Computed values

| compound | symmetry | method | result |
|---|---|---|---|
| ZrSrTeO₆ | P312 | Boltzmann equation in r2SCAN | proportion of κL due to wave-like phonon tunnelling at 300 K (Boltzmann equation, r2SCAN) 2.96 %; max-to-min anisotropy ratio of the phonon thermal conductivity at 300 K from r²SCAN BTE calculations 1.76; κ_lat along the lowest-conductivity axis (T = 300 K, BTE, r²SCAN) 3.43 W m-1 K-1; r2SCAN average phonon linewidth-to-frequency ratio at 300 K 1.5 %; direction-averaged lattice contribution to the thermal conductivity at 300 K from Boltzmann transport theory at the r2SCAN level 5.18 W m-1 K-1 |
| Ca₆ZrO₈ (calcium zirconium oxide) | Fm3̄m | Boltzmann equation in r2SCAN | proportion of κL due to wave-like phonon tunnelling at 300 K (Boltzmann equation, r2SCAN) 5.52 %; max-to-min anisotropy ratio of the phonon thermal conductivity at 300 K from r²SCAN BTE calculations 1.00; κ_lat along the lowest-conductivity axis (T = 300 K, BTE, r²SCAN) 7.49 W m-1 K-1; average phonon broadening relative to mode frequency at 300 K from the BTE with the r2SCAN functional 1.91 %; direction-averaged lattice contribution to the thermal conductivity at 300 K from Boltzmann transport theory at the r2SCAN level 7.49 W m-1 K-1; r2SCAN orientationally averaged lattice thermal conductivity κ_lat for 20 nm grains at 300 K 2.92 W m-1 K-1 |